First-principles data

orthorhombic Fe$_{4}$InAlB$_{4}$ [Cmmm] | DFT-PBEsol (remark: not the ground state) | theoretical band gap 0.00 eV
rhombohedral Co$_{3}$NiSi$_{8}$ [R$\bar{3}$m], under an applied pressure of 5 GPa | DFT-PBE | change in volume -2.712 %
zinc-blende Sn$_{0.5}$Ge$_{0.5}$ | DFT-PBEsol | transverse speed of sound in a polycrystal 2.322 km/s | elastic Debye temperature 250.7 K
orthorhombic MnPd$_{2}$ [Pnma], +1% (001) biaxial strain | DFT-PBEsol | density of states within about 0.4 eV of the Fermi level 0.538 states/eV per atom | largest spin moment on one atom 3.763 μB | energy relative to the unstrained cell 2.559 meV/atom | mean in-plane stress, positive in tension 2.883 GPa [measured: unstrained MnPd2 (orthorhombic, Pnma): ordered moment = 4 μB (powder, for Mn, sample with 32 at% Mn, neutron diffraction)]
K2TaNbO6 [R3m] | DFT-PBE | theoretical band gap 1.94 eV [measured: KTa0.5Nb0.5O3 (alloy): band gap = 3.6 eV]
rock-salt NaCl [Fm-3m] | GW (G0W0@PBEsol) | theoretical smallest direct gap 8.053 eV [measured: band gap = 8.8 eV (cubic)]
cubic TiCo$_{2}$Be [Fm$\bar{3}$m] | DFT-PBEsol | mean Fermi velocity 3.204 10⁵ m/s
MgZrRuIn [P4mm] | DFT-PBEsol | lattice constant a 3.272 Å | lattice constant c 7.008 Å | density 7.337 g/cm³ | mean distance to the nearest neighbour 2.805 Å | shortest distance from Ru to its first shell of neighbours 2.706 Å | longest distance from Ru to its first shell of neighbours 2.794 Å